Simulation summary

- baddeleyite-type hafnium(IV) oxide, B_Hf defect, charge 0, spin 1/2, about C1 symmetry, nucleus: Hf with 7 O at 2.03 to 2.25 Å, 4.22 Å from the atom with the most spin: HSE06 (remark: the isotropic part lacks core polarization) isotropic ¹⁷⁷Hf hyperfine coupling a 30.9 MHz, axial ¹⁷⁷Hf hyperfine coupling b (A∥ = a + 2b) 4.94 MHz